ordered Mg0.25Zn0.75Se in No. 215, neutral Mg vacancy (V_Mg), 32-atom cell, from the pure elements / PET-OMat-S (machine-learned potential) / formation energy E_f: 4.36 eV
RuPtAl2 in P4/mmm, neutral Pt-on-Al antisite, 32-atom cell, from the pure elements / HSE06 hybrid DFT (remark: doubtful: it includes the strain energy of another functional's geometry) / formation energy E_f: 2.78 eV
TaNb2MoCo8 in Cm, neutral Co vacancy (site 1 of 4), 36-atom cell, from the pure elements / r2SCAN meta-GGA / formation energy E_f: 2.16 eV
Se8Sn2TaZr in No. 10, neutral Sn vacancy (V_Sn), 36-atom cell, from the pure elements / r²SCAN+D3(BJ) (remark: doubtful: the cell, or its vacuum, may be too small for this result) / formation energy E_f: 2.98 eV
Ni3CuAl2 in P4/mmm, neutral Ni vacancy (next to 4 Al, 4 Cu and 6 Ni), 24-atom cell, from the pure elements / SCAN+rVV10 (remark: doubtful: the cell isn't fully relaxed) / formation energy E_f: 1.25 eV
Co4Fe3Mn2Ni3 in No. 8, neutral Co vacancy (V_Co) (next to 5 Co, 4 Mn and 3 Ni), 36-atom cell, from the pure elements / r2SCAN meta-GGA (remark: doubtful: it includes the strain energy of another functional's geometry) / formation energy E_f: 1.15 eV
BiOS in No. 139, neutral Bi vacancy (V_Bi), 30-atom cell, from the pure elements / MACE-MPA-0 (machine-learned potential) / formation energy E_f: 2.46 eV
As3Ba2La4N2 in No. 139, neutral La vacancy (V_La), 33-atom cell, from the pure elements / r²SCAN+SOC (remark: doubtful: it includes the strain energy of another functional's geometry) / formation energy E_f: 1.89 eV
Sn2Ge3SiN8 in Imm2, neutral Si-on-Ge antisite (4-fold site), 28-atom cell, from the pure elements / MACE-MPA-0 (machine-learned potential) / formation energy E_f: -1.86 eV
Ba2MoO6Ti in No. 225, neutral Ti vacancy (V_Ti), 40-atom cell, from the pure elements / vdW-DF3-opt2 / formation energy E_f: 5.32 eV
Ti2MnPt2PdAl2 in P-4m2, neutral Pt vacancy (next to 4 Al, 4 Mn and 4 Ti), 32-atom cell, from the pure elements / PET-MAD-S 1.6 (machine-learned potential) (remark: doubtful: it relaxed to a cell whose proportions differ from the given one's by over 8%) / formation energy E_f: 2.15 eV
Al2Ca3Ga4 in No. 12, neutral interstitial C atom (C_i), 27-atom cell, from the pure elements / PET-OMAD-S (machine-learned potential) / formation energy E_f: 1.63 eV
CaMo6Te6 in No. 174, neutral Te vacancy (V_Te) (site 1 of 2), 26-atom cell, from the pure elements / MS1 (remark: doubtful: it includes the strain energy of another functional's geometry) / formation energy E_f: 2.37 eV
Ge7SSe5Te in Cm, neutral Ge-on-Se antisite (site 3 of 5), 42-atom cell, from the pure elements / HSE06 hybrid DFT (remark: doubtful: it includes the strain energy of another functional's geometry) / formation energy E_f: 1.54 eV
Sr2MgAg3Al4 in P-4m2, neutral Al vacancy (site 3 of 3), 30-atom cell, from the pure elements / MACE-MPA-0 (machine-learned potential) / formation energy E_f: 0.22 eV
BaS3Sr2 in No. 164, neutral antisite Ba on the Sr sublattice (Ba_Sr), 24-atom cell, from the pure elements / SCAN+rVV10 (remark: doubtful: it includes the strain energy of another functional's geometry) / formation energy E_f: 0.15 eV
Ni2AgTe3 in P-3m1, neutral Ag vacancy, 36-atom cell, from the pure elements / optB86b-vdW (remark: doubtful: it includes the strain energy of another functional's geometry) / formation energy E_f: 0.48 eV
Mg3ScZn8 in P3m1, neutral Zn vacancy (site 1 of 4), 36-atom cell, from the pure elements / DFT (PBEsol) / formation energy E_f: 0.86 eV
Hf4IrZn3 in No. 47, neutral interstitial N atom (N_i), 32-atom cell, from the pure elements / HSE06 hybrid DFT (remark: doubtful: it includes the strain energy of another functional's geometry) / formation energy E_f: -1.67 eV
GeIrY in No. 62, neutral Ge vacancy (V_Ge), 24-atom cell, from the pure elements / PET-OMat-S (machine-learned potential) / formation energy E_f: 2.52 eV
Pb4SnSe4Te in Cm, neutral Sn interstitial, 30-atom cell, from the pure elements / SevenNet-l3i5 (machine-learned potential) / formation energy E_f: 1.63 eV
Ag7Cu in No. 2, neutral antisite Cu on the Ag sublattice (Cu_Ag) (site 1 of 4), 24-atom cell, Cu-rich / r2SCAN meta-GGA / formation energy E_f: 0.41 eV
Cr3RuV4 in No. 47, neutral vanadium vacancy (Vac_V) (next to 4 Cr and 4 Ru), 32-atom cell, from the pure elements / HSE06 hybrid DFT (remark: doubtful: it includes the strain energy of another functional's geometry) / formation energy E_f: 4.62 eV
O5PbSr4 in No. 79, neutral O vacancy (V_O) (5-fold site), 40-atom cell, from the pure elements / DFT (PBEsol) / formation energy E_f: 4.41 eV
Al2CuMo in No. 65, neutral antisite Mo on the Cu sublattice (Mo_Cu), 32-atom cell, from the pure elements / HSE06 hybrid DFT (remark: doubtful: it includes the strain energy of another functional's geometry) / formation energy E_f: 1.06 eV
CuGaIrPd in No. 216, neutral Pd vacancy (V_Pd), 32-atom cell, from the pure elements / HSE06 hybrid DFT (remark: doubtful: it includes the strain energy of another functional's geometry) / formation energy E_f: 1.66 eV
Ga5Al2P7 in R3m, neutral Ga vacancy (site 5 of 5), 42-atom cell, from the pure elements / HSE06 hybrid DFT (remark: doubtful: it includes the strain energy of another functional's geometry) / formation energy E_f: 5.55 eV
BCaNi3Pd in No. 191, neutral antisite Ca on the Ni sublattice (Ca_Ni), 36-atom cell, from the pure elements / HSE06 hybrid DFT (remark: doubtful: it includes the strain energy of another functional's geometry) / formation energy E_f: 2.29 eV
ordered Ge0.75Si0.25 in No. 59, neutral Ge vacancy (V_Ge) (next to 3 Ge and 1 Si), 32-atom cell, Si-rich / r2SCAN meta-GGA / formation energy E_f: 3.37 eV
NiSi4Zr4 in No. 12, neutral Zr vacancy (V_Zr) (next to 3 Ni, 6 Si and 5 Zr), 27-atom cell, from the pure elements / DFT (PBEsol) / formation energy E_f: 4.19 eV
Ag2BiSnTe4 in No. 10, neutral antisite Ag on the Sn sublattice (Ag_Sn), 32-atom cell, from the pure elements / r2SCAN meta-GGA / formation energy E_f: 0.86 eV
Al7Cu2LaY2 in No. 12, neutral Al vacancy (V_Al) (7-fold site), 36-atom cell, from the pure elements / r²SCAN+D3(BJ) / formation energy E_f: 2.38 eV